According to r2SCAN on HSE06 geometries, the complex formed by a Zr substitutional on Al and the N self-interstitial in 2H-AlN (charge +1, spin 1/2, about C1 symmetry, nucleus: N with 1 N at 1.34 Å, 2 Al at 1.87 to 1.91 Å and 1 Zr at 2.16 Å, part of the defect, 1.34 Å from the atom with the most spin) (remark: in a test radical the isotropic part was over 25% off the all-electron value) has a ¹⁴N isotropic hyperfine coupling constant of 14.1 MHz and a ¹⁴N dipolar HFCC A_dip (A∥ = A_iso + 2A_dip) of 15.0 MHz.